Zr2WVC4 (R-3m); DFT (PBEsol); calculated band gap 0.00 eV
CaSr2BaSb2O (I4mm); HSE06 hybrid DFT (remark: doubtful: it includes the strain energy of another functional's geometry); formation energy -1.69 eV per atom